First-principles data

lutetium scandate (P6_3cm, #185); HSE06, with r2SCAN's spin-orbit correction; calculated photodiode Eg: 4.56 eV
mercury zinc sulfide Hg3ZnS4 (I-42m, #121), wavelength: 355, thickness: 2000, diameter: 50, bias: 3, gap: HSE06, bands: semilocal; HSE06, with r2SCAN's spin-orbit correction; calculated photodiode Eg: 0.98 eV
CdSnO3 (Pnma); HSE06, with r2SCAN's spin-orbit correction; calculated photodiode Eg: 2.57 eV
thulium stannate (Fd-3m, #227); HSE06, without spin-orbit coupling (remark: 4f levels left out); calculated photodiode Eg: 4.50 eV
wurtsalt ZnZrN2 (P3m1, #156); HSE06, with r2SCAN's spin-orbit correction; calculated photodiode Eg: 3.20 eV
calcium squarate (I4_1/amd, #141); HSE06, without spin-orbit coupling; calculated photodiode Eg: 5.43 eV
Zn2GeS4 (I-4), wavelength: 580, thickness: 500, diameter: 5, bias: 0, gap: HSE06, bands: semilocal; HSE06, with r2SCAN's spin-orbit correction; calculated photodiode Eg: 3.08 eV
silver ditungstate (P-1, #2); HSE06, with r2SCAN's spin-orbit correction (remark: relaxed again to a volume 8% smaller than its try's); calculated photodiode Eg: 3.65 eV
InSiTe3 (P-31m, #162); HSE06, with r2SCAN's spin-orbit correction; calculated photodiode Eg: 0.85 eV
cobalt scandium telluride CoScTe (F-43m, #216); HSE06, with r2SCAN's spin-orbit correction; calculated photodiode Eg: 1.27 eV
melilite-type Ba2ZnGe2OS6; HSE06, with r2SCAN's spin-orbit correction; calculated photodiode Eg: 3.35 eV
LaTeI (Pnma, #62), wavelength: 193, thickness: 2000, diameter: 50, bias: 3, gap: HSE06, bands: semilocal; HSE06, with r2SCAN's spin-orbit correction; calculated photodiode Eg: 2.55 eV